AgYTe₂(100) grown on InGaAs₂(112) [zincblende (110)] / r2SCAN+rVV10 / work of separation 0.605 J/m² / shortest distance across 2.60 Å / interface dipole 0.694 eV
Ta₃B₂(100) grown on Ag₃Sn(001) / r2SCAN+rVV10 / work of separation 2.69 J/m² / shortest distance across 2.32 Å / contact potential -0.229 eV
Fm-3m Al(111) on C2/c Cu6Sn5(100), fit 4 / r2SCAN+rVV10 / work of separation 1.59 J/m² / shortest distance across 2.44 Å / contact potential -0.487 eV
BaCeO₃(010) grown on PbTe(100) / r2SCAN+rVV10 / work of separation 0.754 J/m² / shortest distance across 2.33 Å / interface dipole -1.73 eV
R-3m NaHoS2(0001) on P63mc BeO(10-10) / r2SCAN+rVV10 / work of separation 0.393 J/m² / shortest distance across 2.30 Å / interface dipole -0.398 eV
Pt(100) grown on CoB(210) / r2SCAN+rVV10 / work of separation 4.59 J/m² / shortest distance across 2.07 Å / contact potential 0.418 eV
MoO₃(100) grown on NaI(110) / r2SCAN+rVV10 / work of separation 0.237 J/m² / shortest distance across 2.37 Å / interface dipole 0.522 eV
CaMg₂Sb₂(0001) grown on GeSb₂Te₄(0001) / r2SCAN+rVV10 / work of separation 0.395 J/m² / shortest distance across 2.92 Å / interface dipole -0.0891 eV
InGaO₃(0001) grown on LaGaO₃(110) / r2SCAN+rVV10 / work of separation 1.97 J/m² / shortest distance across 1.85 Å / interface dipole 1.49 eV
SrH₂(100) grown on CuBr(110) / r2SCAN+rVV10 / work of separation 1.04 J/m² / shortest distance across 1.50 Å / interface dipole -0.602 eV
SrSn(111) grown on SrAl₄O₇(110) / r2SCAN+rVV10 (remark: this method failed a lab check: work of separation) / work of separation 1.46 J/m²
Cmc21 WP2(111) on Im-3m Mo(111) / r2SCAN+rVV10 / work of separation 3.98 J/m² / shortest distance across 2.32 Å / contact potential 0.637 eV